DFT results

compound; symmetry; case; method; result
EuCrF6; Fm-3m; 151Eu Mössbauer spectrum; DFT (r2SCAN); isomeric shift of Eu referred to EuF3 0.3 mm/s
orthorhombic EuZrS3; Pnma; 151Eu Mössbauer parameters; DFT (r2SCAN); "isomeric shift of Eu referred to EuF3 -10.6 mm/s; Mössbauer quadrupole coupling of europium -9.69 mm/s; electric field gradient V_zz at Eu -7.71 ×10²¹ V/m²; electric field gradient asymmetry η at the europium nucleus 0.39"
trigonal Rb3EuV2O8; P-3m1; 151Eu Mössbauer parameters; DFT (r2SCAN); isomeric shift of Eu referred to EuF3 2.0 mm/s
orthorhombic EuFeO3; -; 151Eu Mössbauer parameters; DFT (r2SCAN); isomeric shift of Eu referred to EuF3 -0.2 mm/s
rhombohedral EuZrAs2; R-3m; 151Eu Mössbauer parameters; DFT (r2SCAN); "isomeric shift of Eu referred to EuF3 -7.9 mm/s; Mössbauer quadrupole coupling of europium 0.65 mm/s; electric field gradient V_zz at Eu 0.52 ×10²¹ V/m²; electric field gradient asymmetry η at the europium nucleus 0.00"
double perovskite Sr2EuRuO6; -; 151Eu Mössbauer parameters; DFT (r2SCAN); isomeric shift of Eu referred to EuF3 2.5 mm/s
orthorhombic EuIBr; Pnma; 151Eu Mössbauer parameters; r2SCAN+rVV10; "isomeric shift of Eu referred to EuF3 -14.6 mm/s; Mössbauer quadrupole coupling of europium 5.24 mm/s; electric field gradient V_zz at Eu 4.17 ×10²¹ V/m²; electric field gradient asymmetry η at the europium nucleus 0.91"
monoclinic EuSbO4; P2_1/c; 151Eu Mössbauer parameters; DFT (r2SCAN); isomeric shift of Eu referred to EuF3 1.3 mm/s
trigonal EuCd2P2; P-3m1; 151Eu Mössbauer parameters; DFT (r2SCAN); "isomeric shift of Eu referred to EuF3 -11.3 mm/s; Mössbauer quadrupole coupling of europium 2.15 mm/s; electric field gradient V_zz at Eu 1.71 ×10²¹ V/m²; electric field gradient asymmetry η at the europium nucleus 0.00"
orthorhombic LaEuPt2Ge4; Amm2; 151Eu Mössbauer parameters; DFT (r2SCAN); "isomeric shift of Eu referred to EuF3 -9.9 mm/s; Mössbauer quadrupole coupling of europium 5.49 mm/s; electric field gradient V_zz at Eu 4.37 ×10²¹ V/m²; electric field gradient asymmetry η at the europium nucleus 0.35"
hcp Eu; P63/mmc; 151Eu Mössbauer spectrum; DFT (r2SCAN); "isomeric shift of Eu referred to EuF3 -6.0 mm/s; Mössbauer quadrupole coupling of europium 2.36 mm/s; electric field gradient V_zz at Eu 1.88 ×10²¹ V/m²; electric field gradient asymmetry η at the europium nucleus 0.02"
orthorhombic Eu2Ir2GeC; Immm; 151Eu Mössbauer parameters; DFT (r2SCAN); "isomeric shift of Eu referred to EuF3 -8.1 mm/s; Mössbauer quadrupole coupling of europium -13.35 mm/s; electric field gradient V_zz at Eu -10.6 ×10²¹ V/m²; electric field gradient asymmetry η at the europium nucleus 0.60"
EuOBr; P4/nmm; 151Eu Mössbauer spectrum; r2SCAN+rVV10; isomeric shift of Eu referred to EuF3 0.9 mm/s
EuPd2; Fd-3m; 151Eu Mössbauer spectrum; DFT (r2SCAN); "isomeric shift of Eu referred to EuF3 -6.4 mm/s; Mössbauer quadrupole coupling of europium 0.00 mm/s"